Simulation summary

## the aqueous equilibrium [Cd(H2O)7]²⁺ ⇌ [Cd(OH)(H2O)5]⁺ + H2O + H⁺
ωB97M-V/SMD//B3LYP-D4 with no outer waters and a literature proton hydration energy results
remark: this method missed its lab check; the method's mean absolute error on like measurements is 4.1 log units
acidity constant pK_a at 25 °C: 7.8
Δ_rG° at 25 °C: 44.7 kJ/mol

## aqueous-phase conversion of [CuO(H₂O)₄]⁺ to [Cu(OH)₃(H₂O)] with release of H₂O and H⁺
ωB97M-V/SMD//B3LYP-D4 with no outer waters and a literature proton hydration energy results
remark: this method missed its lab check; the method's mean absolute error on like measurements is 4.1 log units
acidity constant pK_a at 25 °C: 2.2
Δ_rG° at 25 °C: 12.6 kJ/mol

## [Ta(OH)₃(H₂O)₃]²⁺(aq) ⇌ [Ta(OH)₄(H₂O)₂]⁺(aq) + H⁺(aq)
r2SCAN-D4/SMD//B3LYP-D4 with no outer waters and a literature proton hydration energy results
remark: the same calculation in ωB97M-V/SMD missed its lab check; the method's mean absolute error on like measurements is 4.0 log units
acidity constant pK_a at 25 °C: -8.5

## [Fe(C₄H₅O₆)(H₂O)₄]²⁺(aq) ⇌ [Fe(C₄H₄O₆)(H₂O)₄]⁺(aq) + H⁺(aq), ligand, in any protonation state: L-tartrate
ωB97M-V/C-PCM//B3LYP-D4 with no outer waters and a literature proton hydration energy results
remark: the same calculation in ωB97M-V/SMD missed its lab check
acidity constant pK_a at 25 °C: -13.7

## [Ru(NH₂OH)(H₂O)₅]²⁺(aq) ⇌ [Ru(NH₂OH)(OH)(H₂O)₄]⁺(aq) + H⁺(aq), ligand, in any protonation state: hydroxylamine
ωB97M-V/SMD//B3LYP-D4 with 12 explicit outer waters plus a DLPNO-CCSD(T) correction found without them results
remark: the same calculation in ωB97M-V/SMD missed its lab check; the method's mean absolute error on like measurements is 1.9 log units
acidity constant pK_a at 25 °C: 7.6

## [Zn(NH₂OH)(H₂O)₅]²⁺(aq) ⇌ [Zn(NH₂OH)(OH)(H₂O)₄]⁺(aq) + H⁺(aq), ligand, in any protonation state: hydroxylamine
r2SCAN-D4/SMD//B3LYP-D4 with no outer waters and a literature proton hydration energy results
remark: the same calculation in ωB97M-V/SMD missed its lab check; the method's mean absolute error on like measurements is 4.0 log units; a structure keeps a stray imaginary mode
acidity constant pK_a at 25 °C: 6.1

## acid dissociation [Te(OH)₆] ⇌ [TeO(OH)₅]⁻ + H⁺ in water
LC-ωPBE-D3(BJ)/SMD//B3LYP-D4 with no outer waters and a literature proton hydration energy results
remark: the same calculation in ωB97M-V/SMD missed its lab check; the method's mean absolute error on like measurements is 4.1 log units
acidity constant pK_a at 25 °C: 10.4

## aqueous equilibrium [Ni(C4H5O6)(H2O)4]⁺ + H2O ⇌ [Ni(C4H4O6)(H2O)5] + H⁺, ligand, in any protonation state: L-tartrate
ωB97M-V/SMD//B3LYP-D4 with no outer waters and a literature proton hydration energy results
remark: this method missed its lab check; the method's mean absolute error on like measurements is 4.1 log units
acidity constant pK_a at 25 °C: 0.5
Δ_rG° at 25 °C: 2.7 kJ/mol

## aqueous equilibrium [NbO(O2)2(H2O)2]⁻ ⇌ [NbO(O2)2(OH)]²⁻ + H2O + H⁺, ligand, in any protonation state: peroxide
DLPNO-CCSD(T)/CBS//B3LYP-D4 plus ωB97M-V/SMD solvation with no outer waters and a literature proton hydration energy results
remark: the same calculation in ωB97M-V/SMD missed its lab check; the method's mean absolute error on like measurements is 4.4 log units
acidity constant pK_a at 25 °C: 6.5

## aqueous-phase deprotonation [V(H₂O)₆]³⁺ → [V(OH)(H₂O)₅]²⁺ + H⁺
PBE0-D3(BJ)/SMD//B3LYP-D4 with 12 explicit outer waters results
remark: the same calculation in ωB97M-V/SMD missed its lab check; the method's mean absolute error on like measurements is 2.2 log units
acidity constant pK_a at 25 °C: 2.5

## H⁺ dissociation from aqueous [VOF₄(H₂O)]⁻ to form [VOF₄(OH)]²⁻
ωB97M-V/C-PCM//B3LYP-D4 with no outer waters and a literature proton hydration energy results
remark: the same calculation in ωB97M-V/SMD missed its lab check
acidity constant pK_a at 25 °C: 13.8

## [YCl(H₂O)₇]²⁺(aq) ⇌ [YCl(OH)(H₂O)₆]⁺(aq) + H⁺(aq)
PBE0-D3(BJ)/SMD//B3LYP-D4 with 12 explicit outer waters results
remark: the same calculation in ωB97M-V/SMD missed its lab check; the method's mean absolute error on like measurements is 2.2 log units; a species may have a lower form
acidity constant pK_a at 25 °C: 6.5

## [Ag(H₂O)₅]⁺(aq) ⇌ [Ag(OH)(H₂O)](aq) + 3 H₂O + H⁺(aq)
PBE0-D3(BJ)/SMD//B3LYP-D4 with no outer waters and a literature proton hydration energy results
remark: the same calculation in ωB97M-V/SMD missed its lab check; the method's mean absolute error on like measurements is 4.1 log units; a structure keeps a stray imaginary mode
acidity constant pK_a at 25 °C: 9.6

## H⁺ dissociation from aqueous [TaOCl(OH)₃(H₂O)]⁻ to form [TaOCl(OH)₄]²⁻
r2SCAN-D4/SMD//B3LYP-D4 with no outer waters and a literature proton hydration energy results
remark: the same calculation in ωB97M-V/SMD missed its lab check; the method's mean absolute error on like measurements is 4.0 log units
acidity constant pK_a at 25 °C: 8.1

## the aqueous equilibrium C6H6N3⁺ ⇌ C6H5N3 + H⁺, ligand, in any protonation state: benzotriazole
ωB97M-V/SMD//B3LYP-D4 with 12 explicit outer waters plus a DLPNO-CCSD(T) correction found without them results
remark: the method's mean absolute error on like measurements is 1.0 log units
acidity constant pK_a at 25 °C: -0.5

## acid dissociation [Mn(OH)(H₂O)₅]⁺ ⇌ [Mn(OH)₂(H₂O)₄] + H⁺ in water
PBE0-D3(BJ)/SMD//B3LYP-D4 with 12 explicit outer waters results
remark: the same calculation in ωB97M-V/SMD missed its lab check; the method's mean absolute error on like measurements is 2.2 log units
acidity constant pK_a at 25 °C: 9.8

## loss of H⁺ from C₂H₄O₂ to give C₂H₃O₂⁻ in water, ligand, in any protonation state: acetate
ωB97M-V/SMD//B3LYP-D4 with no outer waters and a literature proton hydration energy results
remark: this method missed its lab check; the method's mean absolute error on like measurements is 3.0 log units
acidity constant pK_a at 25 °C: 6.6
Δ_rG° at 25 °C: 37.9 kJ/mol

## loss of H⁺ from C₆H₁₅NO₃ to give C₆H₁₄NO₃⁻ in water, ligand, in any protonation state: triethanolamine
PBE0-D3(BJ)/SMD//B3LYP-D4 with no outer waters and a literature proton hydration energy results
remark: the same calculation in ωB97M-V/SMD missed its lab check; the method's mean absolute error on like measurements is 3.8 log units
acidity constant pK_a at 25 °C: 20.1

## acid dissociation [Hf(HPO₄)(OH)₂(H₂O)₃] ⇌ [Hf(HPO₄)(OH)₃(H₂O)₂]⁻ + H⁺ in water, ligand, in any protonation state: phosphate
r2SCAN-D4/SMD//B3LYP-D4 with 12 explicit outer waters results
remark: the same calculation in ωB97M-V/SMD missed its lab check; the method's mean absolute error on like measurements is 2.6 log units
acidity constant pK_a at 25 °C: 2.3

## aqueous-phase deprotonation [Au(H₂O)₄]³⁺ → [Au(OH)(H₂O)₃]²⁺ + H⁺
PBE0-D3(BJ)/SMD//B3LYP-D4 with 12 explicit outer waters results
remark: the same calculation in ωB97M-V/SMD missed its lab check; the method's mean absolute error on like measurements is 2.2 log units
acidity constant pK_a at 25 °C: -3.1

## [Cd(C₃H₄N₂)(H₂O)₅]²⁺(aq) ⇌ [Cd(C₃H₄N₂)(OH)(H₂O)₄]⁺(aq) + H⁺(aq), ligand, in any protonation state: imidazole
ωB97M-V/SMD//B3LYP-D4 with 12 explicit outer waters plus a DLPNO-CCSD(T) correction found without them results
remark: the same calculation in ωB97M-V/SMD missed its lab check; the method's mean absolute error on like measurements is 1.9 log units
acidity constant pK_a at 25 °C: 8.9

## dissociation of aqueous C₄H₈NO₄⁺ into H⁺ and C₄H₇NO₄, ligand, in any protonation state: L-aspartate
DLPNO-CCSD(T)/CBS//B3LYP-D4 plus ωB97M-V/SMD solvation with no outer waters and a literature proton hydration energy results
remark: the same calculation in ωB97M-V/SMD missed its lab check; the method's mean absolute error on like measurements is 3.2 log units
acidity constant pK_a at 25 °C: 1.2

## the aqueous equilibrium [HfF2(OH)2(H2O)2] ⇌ [HfF2(OH)3(H2O)]⁻ + H⁺
ωB97M-V/SMD//B3LYP-D4 with no outer waters and a literature proton hydration energy results
remark: this method missed its lab check; the method's mean absolute error on like measurements is 4.1 log units
acidity constant pK_a at 25 °C: 6.2
Δ_rG° at 25 °C: 35.3 kJ/mol

## loss of H⁺ from C₄H₇NO₄ to give C₄H₆NO₄⁻ in water, ligand, in any protonation state: L-aspartate
ωB97M-V/C-PCM//B3LYP-D4 with no outer waters and a literature proton hydration energy results
remark: the same calculation in ωB97M-V/SMD missed its lab check
acidity constant pK_a at 25 °C: 6.8